Computed values

unsupported (101) nanosheet comprising 6 cationic layers of t-HfO2 (P42/nmc), indexed on a 3.6 × 3.6 × 5.2 Å cell, 1×2 cell, bare, doped with 2 Y for Hf and 1 O vacancy per 89 Å² cell, dopants in the second cation layer by one-shot HSE06 on r2SCAN+rVV10 orbitals and geometries (remark: not checked against measurements; the doped film is only metastable) => solution energy with chemical potentials set by bixbyite-type Y2O3 and m-HfO2 -0.845 eV per Y